Simulation summary

With MACE-MPA-0 (machine-learned potential), we obtain for GdFe2Ge2 in I4/mmm (remark: doubtful: it relaxed to a cell whose proportions differ from the given one's by over 8%) an elastic constant C44 of 46.96 GPa, a Poisson's ratio (Hill average) of 0.318, a longitudinal speed of sound in a polycrystal of 4.208 km/s, a transverse speed of sound in a polycrystal of 2.175 km/s and an elastic Debye temperature of 286.3 K.